Computed values

Fr2KC2O6 (C2/m, no. 12) by r2SCAN meta-GGA => mean field temperature 135 K, Curie Weiss temperature 135 K, magnon bandwidth 624 meV, spin wave stiffness 83 meV Å², exchange stiffness 0.16 pJ/m
FeMnY2 (R3m, no. 160) by r2SCAN meta-GGA => mean field temperature 1370 K, Curie Weiss temperature -2400 K
GaMnLa3S7 (P6_3, no. 173) by r2SCAN meta-GGA => mean field temperature 358 K, magnon bandwidth 37 meV
V2CoBaNa2O8 (P-3, no. 147) by r2SCAN+U => mean field temperature 4.7 K, Curie Weiss temperature 4.7 K
Pd3RhTi4 (P4/mmm, no. 123) by r2SCAN meta-GGA => mean field temperature 266 K, fastest magnon speed 12 km/s
Mn3Ta2O8 (I41/a) by r2SCAN+U => mean field temperature 91 K
Cr3CsS3 (P6_3/m, no. 176) by r2SCAN meta-GGA => mean field temperature 767 K, magnon bandwidth 192 meV, slowest magnon speed 7.6 km/s
Fe2MgLaO6 (P1, no. 1) by r2SCAN meta-GGA => mean field temperature 642 K
Sr5Ca3Mn7TiO24 (Cm) by r2SCAN meta-GGA => mean field temperature 177 K, Curie Weiss temperature -280 K
Ru2CaO6 (P-31m, no. 162) by r2SCAN meta-GGA => mean field temperature 618 K, magnon bandwidth 117 meV, fastest magnon speed 43 km/s
SrYB2O6 (R-3, no. 148) by r2SCAN meta-GGA => mean field temperature 141 K, Curie Weiss temperature 141 K, magnon bandwidth 639 meV, spin wave stiffness 411 meV Å², exchange stiffness 1.2 pJ/m
GaRuCoY2 (Imm2, no. 44) by r2SCAN meta-GGA => mean field temperature 394 K, Curie Weiss temperature 394 K, magnon bandwidth 211 meV
SnTiFe2 (P4/mmm, no. 123) by r2SCAN meta-GGA => mean field temperature 1070 K, Curie Weiss temperature 1070 K, spin wave stiffness 580 meV Å², exchange stiffness 16 pJ/m
MnMg4O5 (C2/m, no. 12) by r2SCAN meta-GGA => mean field temperature 127 K, Curie Weiss temperature -129 K, magnon bandwidth 14 meV, fastest magnon speed 6.1 km/s
MoNb2Ti6 (P-3m1, no. 164) by r2SCAN meta-GGA => mean field temperature 595 K, Curie Weiss temperature 456 K
CrGaMn2O6 (P1, no. 1) by r2SCAN+U => mean field temperature 137 K
FeLaNaO4 (I4mm, no. 107) by r2SCAN meta-GGA => mean field temperature 724 K, Curie Weiss temperature 723 K
Rb2NaC2O6 (R-3m, no. 166) by r2SCAN meta-GGA => mean field temperature 142 K, Curie Weiss temperature 142 K, magnon bandwidth 648 meV, spin wave stiffness 135 meV Å², exchange stiffness 0.33 pJ/m
Mn3Sr4Ge3O15 (P6_3/m, no. 176) by r2SCAN meta-GGA => mean field temperature 261 K, Curie Weiss temperature 261 K, magnon bandwidth 72 meV, spin wave stiffness 117 meV Å², exchange stiffness 1.5 pJ/m
NbCrSi (P-62m) by r2SCAN meta-GGA => mean field temperature 664 K, Curie Weiss temperature 664 K, magnon bandwidth 329 meV
IrZrYO6 (P-31c, no. 163) by r2SCAN meta-GGA => mean field temperature 96 K, Curie Weiss temperature 0.17 K
Mg3EuSiN4 (I4_1/a, no. 88) by r2SCAN+U => mean field temperature 37 K, Curie Weiss temperature 37 K, magnon bandwidth 5.1 meV, spin wave stiffness 5.1 meV Å², exchange stiffness 0.13 pJ/m